DFT results

At the r2SCAN level, YMn4Fe8 (space group I4/mmm, no. 139) shows an average Bader volume per Y atom of 14.8 Å3, an average Bader volume per Mn atom of 12.9 Å3 and an average Bader volume per Fe atom of 13.7 Å3.
According to r2SCAN, MnRhPtIn (space group I-4m2, no. 119) has an average Bader volume per Mn atom of 10.8 Å3, an average Bader volume per Rh atom of 17.5 Å3, an average Bader volume per Pt atom of 20.2 Å3 and an average Bader volume per In atom of 14.2 Å3.
According to r2SCAN, Ti2Mn4Ge3C3 (space group C2/c, no. 15) has an average Bader volume per Ti atom of 8.9 Å3, an average Bader volume per Mn atom of 9.9 Å3, an average Bader volume per Ge atom of 18.7 Å3 and an average Bader volume per C atom of 11.1 Å3.
According to r²SCAN+rVV10, Cs2Hg3Br8 (space group C2/m, no. 12) has an average Bader volume per Cs atom of 38.2 Å3, an average Bader volume per Hg atom of 25.3 Å3 and an average Bader volume per Br atom of 39.6 Å3.